YNbSe₄ (P6̄m2, #187) (lattice parameters set to ScNbSe₄ values) was studied in TPSS, where its DOS within ~0.2 eV of EF equals 0.997 states/eV per atom. WCrO₄ (Cmmm, #65) was studied in PBEsol (remark: doubtful: the cell's symmetry or starting geometry may have kept it from a lower structure), where its DOS within ~0.4 eV of EF equals 0.195 states/eV per atom and its maximum local spin moment equals 2.593 Bohr magnetons. Within rev-vdW-DF2, 1T-PdTe₂ is found to have a mass density of 8.089 g/cm³, a mean nearest-neighbor separation of 2.725 Å, a lattice parameter a of 4.068 Å, a c of 5.180 Å and an average Pd-site bond length (6 nearest neighbors) of 2.725 Å. In the lab, it shows a density of 8.3 g/cm³ (Cd(OH)2 (C6) type, single crystal, X-ray density) and a = 4.037, c = 5.132 Å (merenskyite). An atomically thin sheet of ZnAl₂Se₄ was studied in revPBE, where its ionization potential (IP) equals 4.72 eV.